Calculated properties

[r2SCAN+SOC] BiAg8Ca2Sb [P-4m2] (remark: doubtful: it includes the strain energy of another functional's geometry): excess enthalpy over a mechanical mixture of F-43m CaAg4Bi and F-43m CaAg4Sb = -1.666 meV per atom